Computed values

* SrBiTaO6 [P-31c]: r2SCAN unsigned quadrupole coupling constant (QCC) of Bi 78.1 MHz, maximum bismuth nuclear quadrupole resonance (NQR) frequency 13.0 MHz, tantalum electric field gradient (Vzz) 6.10 ×10²¹ V/m², EFG asymmetry parameter η at the Ta site 0.00, unsigned quadrupole coupling constant (QCC) of Ta 467 MHz, maximum tantalum nuclear quadrupole resonance (NQR) frequency 100 MHz
* Ta5Mo4Zn [P4/mmm]: r2SCAN zinc electric field gradient (Vzz) -0.73 ×10²¹ V/m², EFG asymmetry parameter η at the Zn site 0.00, unsigned quadrupole coupling constant (QCC) of Zn 2.14 MHz, maximum zinc nuclear quadrupole resonance (NQR) frequency 0.642 MHz